chalcopyrite CuGaSe2 (I-42d) | HSE | calculated largest gap near EF 1.360 eV | calculated highest occupied to lowest unoccupied eigenvalue gap 1.360 eV [expt.: band gap 1.63 eV]